Calculated properties

r2SCAN run on CrNiRh [Imm2, No. 44] finished: average atomic basin volume of chromium from Bader analysis = 10.0 Å³, average atomic basin volume of nickel from Bader analysis = 11.6 Å³, average atomic basin volume of rhodium from Bader analysis = 15.6 Å³